Simulation summary

With ωB97M-V/SMD//B3LYP-D4, we obtain for the intermediate in the aqueous cleavage of the Si-Sn bond of SiH3-SnH3 (a cluster model of SiGeSn) by water (3 further explicit waters, in pure water, direct path with no adduct; at this point: with the bond broken and a new group on the center) an IAO charge on the central Si atom of 1.04 e, an IAO-derived partial atomic charge on the Sn being displaced of -0.06 e and a Si–O Wiberg index for the newly created bond of 0.72.

Calculations on the third intermediate in the aqueous cleavage of the Si-Si bond of SiHF-Si on an edge of a ten-atom cage cut from silicon and capped with H, as on a (100) face (a cluster model of silicon) by F⁻ (3 further explicit waters, etchant at 1 mol/L, associative path; at this point: with the bond broken and a new group on the center) with ωB97M-V/SMD//B3LYP-D4 yield an IAO charge on the central Si atom of 1.32 e, an IAO-derived partial atomic charge on the Si being displaced of -0.39 e and a Si–O Wiberg index for the newly created bond of 0.40.

Calculations on the 2nd intermediate in Si-Ge cleavage with OH⁻(aq) as the etching species and the SiH(GeH3)2-GeH3 cluster standing in for SiGe (3 further explicit waters, etchant at 1 mol/L, associative path; at this point: with the bond broken and a new group on the center) with ωB97M-V/SMD//B3LYP-D4 yield an IAO charge on the central Si atom of 0.73 e, an IAO-derived partial atomic charge on the Ge being displaced of -0.37 e and a Si–O Wiberg index for the newly created bond of 0.73.

Calculations on the second intermediate in the aqueous cleavage of the Si-Si bond of Si(OSiH3)2(SiH3)-SiH3 (a cluster model of silicon under its native oxide) by HF2⁻ (3 further explicit waters, etchant at 1 mol/L, associative path; at this point: with the bond broken and a new group on the center) with ωB97M-V/SMD//B3LYP-D4 yield an IAO charge on the central Si atom of 1.57 e, an IAO-derived partial atomic charge on the Si being displaced of -0.27 e and a Si–F Wiberg index for the newly created bond of 0.61.

Calculations on the third transition state in the aqueous cleavage of the Si-Si bond of SiH(SiH3)(OH)-SiH3 (a cluster model of silicon) by HF2⁻ (3 further explicit waters, etchant at 1 mol/L, associative path; at this point: 2 H transfers) with ωB97M-V/SMD//B3LYP-D4 yield an IAO charge on the central Si atom of 1.27 e and an IAO-derived partial atomic charge on the Si being displaced of -0.16 e.

With ωB97M-V/SMD//B3LYP-D4, we obtain for the third transition state in the aqueous cleavage of the Si-Ge bond of SiH2(OH)-Ge(GeH3)3 (a cluster model of SiGe) by F⁻ (3 further explicit waters, etchant at 1 mol/L, associative path; at this point: H transfer) an IAO charge on the central Si atom of 1.42 e and an IAO-derived partial atomic charge on the Ge being displaced of -0.27 e.

Calculations on the third transition state in the aqueous cleavage of the Si-Si bond of SiH(OH)-SiH2 in the ring SiH(OH)(SiH2)3 (a cluster model of amorphous silicon) by HF2⁻ (3 further explicit waters, etchant at 1 mol/L, associative path; at this point: 2 H transfers) with ωB97M-V/SMD//B3LYP-D4 yield an IAO charge on the central Si atom of 1.27 e and an IAO-derived partial atomic charge on the Si being displaced of -0.16 e.

With ωB97M-V/SMD//B3LYP-D4, we obtain for the second intermediate in the aqueous cleavage of the Si-Si bond of Si(AsH2)(SiH3)(OH)-SiH3 (a cluster model of silicon with arsenic) by OH⁻ (3 further explicit waters, etchant at 1 mol/L, associative path; at this point: with the bond broken and a new group on the center) an IAO charge on the central Si atom of 1.15 e and an IAO-derived partial atomic charge on the Si being displaced of -0.26 e.

With ωB97M-V/SMD//B3LYP-D4, we obtain for the 2nd intermediate in Si-Sn cleavage with OH⁻(aq) as the etching species and the Si(OH)3-SnH3 cluster standing in for SiGeSn (3 further explicit waters, etchant at 1 mol/L, associative path; at this point: with the bond broken and a new group on the center) an IAO charge on the central Si atom of 1.94 e and an IAO-derived partial atomic charge on the Sn being displaced of -0.09 e.

With ωB97M-V/SMD//B3LYP-D4, we obtain for the third transition state in the aqueous cleavage of the Si-Si bond of Si(OH)-Si at a corner of a ten-atom cage cut from silicon and capped with H, as on a (111) face (a cluster model of silicon) by F⁻ (3 further explicit waters, etchant at 1 mol/L, associative path; at this point: H transfer) an IAO charge on the central Si atom of 1.14 e and an IAO-derived partial atomic charge on the Si being displaced of -0.16 e.

Calculations on the intermediate in the aqueous cleavage of the Si-C bond of Si(OH)3-CH2OH (a cluster model of a low-k film, as made or after a plasma) by acid hydrolysis with H3O⁺ (3 further explicit waters, etchant at 1 mol/L, dissociative path; at this point: with the bond broken and nothing in its place) with ωB97M-V/SMD//B3LYP-D4 yield an IAO charge on the central Si atom of 2.00 e and an IAO-derived partial atomic charge on the C being displaced of -0.21 e.

With ωB97M-V/SMD//B3LYP-D4, we obtain for the second intermediate in the aqueous cleavage of the Si-Si bond of SiH(OSiH3)2-SiH3 (a cluster model of silicon's native oxide) by F⁻ (3 further explicit waters, etchant at 1 mol/L, associative path; at this point: with the bond broken and a new group on the center) an IAO charge on the central Si atom of 1.74 e, an IAO-derived partial atomic charge on the Si being displaced of -0.29 e and a Si–F Wiberg index for the newly created bond of 0.62.

With ωB97M-V/SMD//B3LYP-D4, we obtain for the 2nd intermediate in Si-Sn cleavage with OH⁻(aq) as the etching species and the SiF3-SnH3 cluster standing in for SiGeSn (3 further explicit waters, etchant at 1 mol/L, associative path; at this point: with the bond broken and a new group on the center) an IAO charge on the central Si atom of 2.11 e, an IAO-derived partial atomic charge on the Sn being displaced of -0.15 e and a Si–O Wiberg index for the newly created bond of 0.90.

With ωB97M-V/SMD//B3LYP-D4, we obtain for the second intermediate in the aqueous cleavage of the Si-Si bond of Si(SiH3)(OH)F-SiH3 (a cluster model of silicon) by F⁻ (3 further explicit waters, etchant at 1 mol/L, associative path; at this point: with the bond broken and a new group on the center) an IAO charge on the central Si atom of 1.64 e and an IAO-derived partial atomic charge on the Si being displaced of -0.29 e.

Calculations on the second transition state in the aqueous cleavage of the Si-Si bond of SiH-Si across the dimer of a nine-atom cage cut from Si(100) and capped with H (a cluster model of silicon) by HF (3 further explicit waters, etchant at 1 mol/L, direct path with no adduct; at this point: H transfer) with ωB97M-V/SMD//B3LYP-D4 yield an IAO charge on the central Si atom of 0.72 e and an IAO-derived partial atomic charge on the Si being displaced of -0.30 e.

With ωB97M-V/SMD//B3LYP-D4, we obtain for the third transition state in the aqueous cleavage of the Si-H bond of Si(GeH3)2(OH)-H (a cluster model of SiGe) by OH⁻ (3 further explicit waters, etchant at 1 mol/L, associative path; at this point: H transfer) an IAO charge on the central Si atom of 1.16 e and an IAO-derived partial atomic charge on the H being displaced of -0.45 e.

With ωB97M-V/SMD//B3LYP-D4, we obtain for the third transition state in the aqueous cleavage of the Si-H bond of Si(OSiH3)(SiH3)(OH)-H (a cluster model of silicon with oxygen) by OH⁻ (3 further explicit waters, etchant at 1 mol/L, associative path; at this point: H transfer) an IAO charge on the central Si atom of 1.50 e and an IAO-derived partial atomic charge on the H being displaced of -0.45 e.

Calculations on the intermediate in the aqueous cleavage of the Si-Si bond of SiH-Si under the dimer of a nine-atom cage cut from Si(100) and capped with H (a cluster model of silicon) by water (3 further explicit waters, in pure water, direct path with no adduct; at this point: with the bond broken and a new group on the center) with ωB97M-V/SMD//B3LYP-D4 yield an IAO charge on the central Si atom of 0.68 e, an IAO-derived partial atomic charge on the Si being displaced of -0.29 e and a Si–O Wiberg index for the newly created bond of 0.72.

Calculations on the second intermediate in the aqueous cleavage of the Si-Si bond of Si(OH)3-SiH3 (a cluster model of silicon) by water (3 further explicit waters, in pure water, associative path; at this point: with the bond broken and a new group on the center) with ωB97M-V/SMD//B3LYP-D4 yield an IAO charge on the central Si atom of 1.96 e and an IAO-derived partial atomic charge on the Si being displaced of -0.22 e.

With ωB97M-V/SMD//B3LYP-D4, we obtain for the third transition state in the aqueous cleavage of the Si-Si bond of Si(SiH3)2(OH)-SiH3 (a cluster model of silicon) by HF2⁻ (1 further explicit water, etchant at 1 mol/L, associative path; at this point: H transfer) an IAO charge on the central Si atom of 1.10 e and an IAO-derived partial atomic charge on the Si being displaced of -0.13 e.

With ωB97M-V/SMD//B3LYP-D4, we obtain for the third transition state in the aqueous cleavage of the Si-Si bond of SiF2-Si on an edge of a ten-atom cage cut from silicon and capped with H, as on a (100) face (a cluster model of silicon) by water (3 further explicit waters, in pure water, associative path; at this point: 2 H transfers) an IAO charge on the central Si atom of 1.65 e and an IAO-derived partial atomic charge on the Si being displaced of -0.26 e.

Calculations on the second intermediate in the aqueous cleavage of the Si-C bond of Si(OH)3-CH2SiH3 (a cluster model of SiC or SiCO) by acid hydrolysis with H3O⁺ (3 further explicit waters, etchant at 1 mol/L, dissociative path; at this point: with the bond broken and nothing in its place) with ωB97M-V/SMD//B3LYP-D4 yield an IAO charge on the central Si atom of 1.88 e and an IAO-derived partial atomic charge on the C being displaced of -0.89 e.

With ωB97M-V/SMD//B3LYP-D4, we obtain for the third transition state in the aqueous cleavage of the Si-Si bond of Si(SiH3)2(OH)-SiH3 (a cluster model of silicon) by F⁻ (1 further explicit water, etchant at 1 mol/L, associative path; at this point: H transfer) an IAO charge on the central Si atom of 1.10 e and an IAO-derived partial atomic charge on the Si being displaced of -0.10 e.

With ωB97M-V/SMD//B3LYP-D4, we obtain for the third transition state in the aqueous cleavage of the Si-Si bond of Si(OH)2-Si on an edge of a ten-atom cage cut from silicon and capped with H, as on a (100) face (a cluster model of silicon) by F⁻ (3 further explicit waters, etchant at 1 mol/L, associative path; at this point: H transfer) an IAO charge on the central Si atom of 1.61 e and an IAO-derived partial atomic charge on the Si being displaced of -0.19 e.